DFT results

theta-Al$_{2}$O$_{3}$, vacancy–Si defect pair (V$_{\mathrm{O}}$–Si$_{\mathrm{Al}}$), in its lowest form at each charge | HSE06 hybrid DFT (remark: not checked against measurements) | lowest principal value of the elastic dipole (positive if it expands the crystal) (charge +1, Fermi level at the valence band top) -10.2 eV | middle principal value of the elastic dipole (positive if it expands the crystal) (charge +1, Fermi level at the valence band top) -6.1 eV | highest principal value of the elastic dipole (positive if it expands the crystal) (charge +1, Fermi level at the valence band top) 1.7 eV
gas-phase reaction Ca(EtCp)2 → Ca(EtCp) + EtCp | a collision-limit estimate on CCSD(T)//PBE0-D3(BJ) (remark: not checked against measurements) | log10 of an upper bound on the high-pressure rate constant in s⁻¹ (200 °C) -23.0 | log10 of an upper bound on the high-pressure rate constant in s⁻¹ (300 °C) -15.4 | log10 of an upper bound on the high-pressure rate constant in s⁻¹ (400 °C) -10.1
clean W(110), Cl atom (bonded to Mo) of intact adsorbed MoCl5, coverage 0.88 per nm² | PBEsol ΔSCF on r²SCAN+rVV10 geometries (remark: its lab check passed, but had no case like this; may be in another magnetic state; at best metastable, as a reacted form is lower; a charge-transfer final state, so the main line may lie higher) | core-level Cl 2p3/2 binding energy (from the Fermi level, calibrated to one measured line) 197.09 eV
*CHCHCH → *CHCHC + *H on the N/Ti-terminated TiN(100) facet | rev-vdW-DF2 | C-H distance in the transition state (breaking bond) 1.54 Å | magnitude of the transition state's imaginary frequency (rigid slab) 1144 cm-1 | net Bader charge on the adsorbate in the transition state -0.46 e | zero-point correction to the forward barrier -0.09 eV
one Li atom on free-standing monolayer 1H-WSe2 with O in place of one Se of the upper face | rev-vdW-DF2 on r²SCAN+rVV10 geometries (remark: the same calculation in r2SCAN+rVV10 missed its lab check) | binding energy (at its deepest site, against the free atom, positive if bound) 1.55 eV | energy relative to the free atom (at the transition state for passing through) 2.52 eV | energy relative to an adatom on the pristine sheet (at its deepest site) -0.52 eV | energy relative to an adatom on the pristine sheet (at the transition state for passing through) 3.55 eV
gas-phase reaction Al(MeCp)I2 → AlHI2 + cyclo[C(CH2)CHCHCHCH] | rev-vdW-DF2//PBE0-D3(BJ) (remark: the same calculation in ωB97M-V missed its lab check on main-group barriers; the saddle lies below the separated products; a bond opens before this saddle, over an unknown barrier) | activation enthalpy at 298 K (one step) 169.6 kJ/mol
beta-Si$_{3}$N$_{4}$, Re-on-Si substitution, net spin 2 μB at charge +1 and 1 μB at charge 0 | HISS + one-dimensional multiphonon theory with HSE06 coupling (remark: other routes probably dominate; such values missed their lab check badly, and real capture can be far faster) | direct multiphonon capture cross-section at 300 K (hole capture at charge 0) 6.1e-24 cm²
TiAlN$_{2}$ in I4$_{1}$/amd, diffusion of interstitial Zn, an ordered alloy | PBEsol on r²SCAN geometries (remark: not checked against measurements) | migration barrier (in all three dimensions) 0.69 eV | solution energy at the highest saddle (against bulk Zn) 9.99 eV
the gas-phase dissociation AlCl2(OiPr)⁺ → AlCl(OiPr) + Cl⁺ | ωB97M-V//ωB97X-D3(BJ) (remark: not checked against measurements) | dissociation energy at 0 K 8.30 eV
Br–Kr pair (neutral atoms, isolated), lowest electronic state found, relative to the separate atoms | scalar-relativistic CCSD(T) (remark: not checked against measurements) | interaction energy (0.6 Å apart) 1124.1 eV | interaction energy (0.7 Å apart) 637.3 eV | interaction energy (0.8 Å apart) 390.2 eV | interaction energy (0.9 Å apart) 253.5 eV | interaction energy (1 Å apart) 170.4 eV | interaction energy (1.1 Å apart) 115.6 eV
O vacancy near the interface of monoclinic-phase HfO$_{2}$(001) on an amorphous SiO$_{2}$ layer, 4.8 Å into the amorphous SiO2 from interface 1, at a site bonded to 2 Si | TASK (remark: one site in one model; a metastable level in HSE06; the same calculation in HSE06 missed its lab check) | transition level above valence band of monoclinic HfO2 (+2/+1) 1.15 eV | transition level above valence band of monoclinic HfO2 (+1/0) 0.77 eV
glassy InGaZnO$_{4}$, In atom (with a share of the trapped electrons; neighbours O at 2.12, 2.14, 2.27 and 2.44 Å; nearest metal In at 2.81 Å; 1.73 Å from the defect) at an O vacancy (charge 0; the missing O was bonded to 2 In and 1 Zn; nearest metals In at 1.7 Å, In at 2.0 Å, Zn at 2.6 Å, Ga at 3.4 Å and Ga at 3.7 Å) | LAK ΔSCF on r²SCAN geometries (remark: not checked against measurements; a learned potential made the glass) | core-level In 3d binding-energy shift (relative to its element's mean in the defect-free film) -0.18 eV
NiAs-type NiBi in P6$_{3}$/mmc | r²SCAN + Boltzmann transport (remark: this method missed its lab check) | phonon-limited resistivity at 295 K (along a) 9.24 μΩ cm | phonon-limited resistivity at 295 K (along c) 12.6 μΩ cm | phonon-limited resistivity at 295 K (averaged over directions) 10.1 μΩ cm
freestanding polar orthorhombic (Pmn2_1) HfO$_{2}$ (110) slab with 5 cation layers, indexed on a 3.4 × 5.1 × 3.8 Å cell, with 4 H2O taken up on each face per 47 Å² cell | one-shot HSE06 on r²SCAN+rVV10 orbitals and geometries (remark: the same calculation in r2SCAN+rVV10 missed its lab check) | surface energy (mean of both faces, relative to the crystal and free H2O at 0 K) -0.27 J/m2 | energy change from the bare film (per H2O taken up, negative if favorable) -1.135 eV
the gas-phase reaction BF3 + NH3 → BF2(NH2) + HF | PBE0-D3(BJ) | magnitude of the transition state's imaginary frequency 892 cm-1 | N-H distance in the transition state (breaking bond) 1.355 Å | B-F distance in the transition state (breaking bond) 1.796 Å | F-H distance in the transition state (forming bond) 1.100 Å | B-N distance in the transition state (forming bond) 1.513 Å
MoO$_{2}$Cl$_{2}$ adsorbed on the Mo(110) surface precovered with 10.7 × 10^14 NH/cm², 1.12 nm² cell | rev-vdW-DF2 (remark: this method missed its lab check on clean surfaces; the layer rearranges into a higher form than its reference, and a lower one may exist; it may split as it lands) | change in adsorption energy from the clean surface (positive if weaker) 2.26 eV